Calculated properties

Formula; Symmetry; Functional; Result; expt.
Cs2UF6; Immm; hybrid DFT (HSE06); sizes of the largest moments within atomic spheres (U) 1.69 μB; -
strontium manganite (SrMnO₃); P6₃mc, no. 186; hybrid DFT (HSE06); sizes of the largest moments within atomic spheres (Mn) 2.56 μB; SrMnO3 (cubic, Pm-3m): ordered moment 2.6 μB (for Mn, 77 K)
Cl5 Mn1 Pb1 Tl1; C2/c, no. 15; hybrid DFT (HSE06); sizes of the largest moments within atomic spheres (Mn) 4.35 μB; -
Br6 K1 Mn1 V1; C2/c, no. 15; hybrid DFT (HSE06); "sizes of the largest moments within atomic spheres (Mn) 4.55 μB; sizes of the largest moments within atomic spheres (V) 1.85 μB"; -
As2 Co1 O10 Te2; P1̄, no. 2; hybrid DFT (HSE06); sizes of the largest moments within atomic spheres (Co) 2.61 μB; -
Ag1 Mn1 O3; Cmmm, no. 65; hybrid DFT (HSE06); "sizes of the largest moments within atomic spheres (Mn) 2.68 μB; sizes of the largest moments within atomic spheres (Ag) 0.43 μB; sizes of the largest moments within atomic spheres (O) 0.35 μB"; -
CeAsO4; I41/amd; hybrid DFT (HSE06); sizes of the largest moments within atomic spheres (Ce) 0.95 μB; -
Ba2LaThO6; P21/c; hybrid DFT (HSE06); sizes of the largest moments within atomic spheres (O) 0.16 μB; -
PaPoO; P4/nmm; hybrid DFT (HSE06); sizes of the largest moments within atomic spheres (Pa) 0.82 μB; -
FeZr6Cl15; Im-3m; hybrid DFT (HSE06); "sizes of the largest moments within atomic spheres (Fe) 0.75 μB; sizes of the largest moments within atomic spheres (Zr) 0.13 μB"; -
Si1 Te3 Ti1; R3̄, no. 148; hybrid DFT (HSE06); sizes of the largest moments within atomic spheres (Ti) 0.89 μB; -
CuBr₂·4H₂O; P2₁/c, no. 14; hybrid DFT (HSE06); sizes of the largest moments within atomic spheres (Cu) 0.69 μB; -